Calculated properties

Crystal & Case & Method & Remark & Result \\
\hline
non-polar orthorhombic (Pbcn) HfO2 with Si on 6.25% of the cation sites & clamped to the polar phase's (001) plane at -3% biaxial strain, in its own lowest orientation, one quasi-random Hf30Si2O64 cell & r²SCAN+rVV10 & - & average Bader charge per Si atom 3.32 e; average Bader charge per Hf atom 2.73 e; average Bader charge per O atom -1.39 e \\
ZrO2:Si (Pca2₁, Si on 6.25% of cation sites) & (111) epitaxial film, -2% biaxial strain, alloy modeled by one Zr30Si2O64 SQS & r²SCAN+rVV10 & the polar phase is strongly distorted & average Bader charge per Si atom 3.31 e; average Bader charge per Zr atom 2.69 e; average Bader charge per O atom -1.36 e \\
antipolar Pbca phase of Hf0.5Zr0.5O2 with 6.25% Si substitution on the cation sublattice & coherent with the (001) plane of the polar phase at -1% biaxial strain, in its own most stable orientation, one SQS supercell (Hf15Zr15Si2O64) & r²SCAN+rVV10 & - & average Bader charge per Si atom 3.27 e; average Bader charge per Hf atom 2.73 e; average Bader charge per Zr atom 2.69 e; average Bader charge per O atom -1.37 e \\